DFT results

r²SCAN+D3(BJ) run on In₂Ga₄Se₃S₃, nanosheet (remark: doubtful) finished: ionization potential = 6.29 eV
LDA run on Li4OI2, sheet, +2.25% biaxial strain in its plane finished: ionization potential = 6.32 eV
GGA-PBE run on Bi₂Te₂Se, nanosheet finished: ionization potential = 5.45 eV
HSEsol run on WMoSe4, sheet finished: ionization potential = 5.71 eV
HSE06@PBE run on GeSb₂SeTe₃, nanosheet (remark: doubtful: the step to a band edge, which was taken from another method's bands, may not hold here) finished: ionization potential = 4.54 eV
GGA-PBE run on molybdenum trioxide (MoO₃), nanosheet, under an in-plane biaxial strain of -0.8% finished: ionization potential = 8.44 eV
GGA-PBEsol run on lanthanum oxychloride (LaOCl), nanosheet finished: ionization potential = 7.14 eV
rSCAN run on ZrSSe, sheet, +2% biaxial strain in its plane (remark: doubtful) finished: ionization potential = 6.36 eV
r²SCAN run on SnSiS₂Se₂, nanosheet, under an in-plane biaxial strain of +3% (remark: doubtful) finished: ionization potential = 6.60 eV
GGA-PBE run on CrBr3, sheet finished: ionization potential = 6.15 eV
GGA-PBE run on Al₃Se₂S, nanosheet finished: ionization potential = 5.91 eV
GGA-PBEsol run on Bi₂Se₂Te, nanosheet (remark: doubtful) finished: ionization potential = 5.92 eV
PBEsol+U run on CuCl2, sheet, +3% uniaxial strain in its plane, at right angles to a shortest lattice vector, other dimensions held (remark: doubtful: it relaxed to a cell whose proportions differ from the given one's by over 8%) finished: ionization potential = 7.03 eV
HSE06@PBE run on SrSn₃O₄, nanosheet (remark: doubtful) finished: ionization potential = 3.86 eV
r²SCAN run on tungsten ditelluride (WTe₂), nanosheet finished: ionization potential = 4.87 eV
LAK run on WMoO₄, nanosheet finished: ionization potential = 6.84 eV
GGA-PBEsol run on AlGa₂Sb₃S₉, nanosheet (remark: doubtful) finished: ionization potential = 5.88 eV
LDA run on BiSbS₃, nanosheet, +1.5% in-plane uniaxial strain perpendicular to the shortest lattice vector (remark: doubtful) finished: ionization potential = 6.01 eV
GGA-PBEsol run on YInTe₂Cl₂, nanosheet (remark: doubtful) finished: ionization potential = 5.79 eV
HSE06@PBE run on AlNbAs2I2, sheet (remark: doubtful) finished: ionization potential = 5.97 eV
HSE run on SnP₂S₆, nanosheet finished: ionization potential = 7.03 eV
GGA-PBE run on In2SeS, sheet, -1.2% biaxial strain in its plane (remark: doubtful) finished: ionization potential = 6.43 eV
GGA-PBEsol run on hafnium oxide (HfO₂), nanosheet finished: ionization potential = 7.96 eV
r²SCAN run on Si₃H, nanosheet, under an in-plane biaxial strain of -2% finished: ionization potential = 4.55 eV